Calculated properties

At the r2SCAN with spin–orbit coupling + Boltzmann transport with a constant mean free path level, La3Cd2As6 (space group C2/m, #12) (r2SCAN-optimized geometry with lattice parameters b < c < a) (remark: not checked against measurements) shows an orbital magnetoresistance with the field perpendicular to the current (three-axis average, field × mean free path = 100 T nm) of 4.6 %, an orbital magnetoresistance with the field perpendicular to the current (three-axis average, field × mean free path = 1000 T nm) of 130 %, a longitudinal orbital MR ratio [ρ(B) − ρ(0)]/ρ(0) at Bℓ = 100 T nm, three-axis mean of 4.2 % and a longitudinal orbital MR ratio [ρ(B) − ρ(0)]/ρ(0) at Bℓ = 1000 T nm, three-axis mean of 84 %.
According to TASK, an O vacancy complexed with NH near the m-HfO2(001)/a-SiO2 heterointerface (located in the monoclinic-phase HfO2, 0.7 Å off interface #1) (remark: one site in one model; the passivant doesn't stay bonded at the defect; the defect moves or rebonds away from this site; includes a wider rearrangement of the stack; the same calculation in HSE06 missed its lab check) has a defect level (+5/+4) measured from the valence band edge of monoclinic HfO2 of 0.18 eV.
At the DFT-HSE06 level, F on O's site next to Lu on Hf's site in monoclinic HfO2 (space group P21/c) (charge +1, spin 1/2, on the O site with 3 Hf at a mean 2.08 Å, about C1 symmetry, nucleus: F with 2 Hf at 2.11 to 2.27 Å and 1 Lu at 2.22 Å, part of the defect, 2.8 Å from the atom with the most spin) (remark: in a test radical the isotropic part was over 25% off the all-electron value) shows a Fermi contact hyperfine constant for ¹⁹F of 0.21 MHz and a ¹⁹F dipolar hyperfine coupling T (A∥ = A_iso + 2T) of 4.60 MHz.
At the HISS level, V_O near the a-Al2O3/1L-MoS2 interface (2.1 Å from interface 1 in a-Al2O3, coordinated by 3 Al) (remark: one site in one model; a metastable level in HSE06; not converged with the cell's size; the same calculation in HSE06 missed its lab check) shows an ε(+1/0) − E_VBM (monolayer MoS2) of 1.91 eV.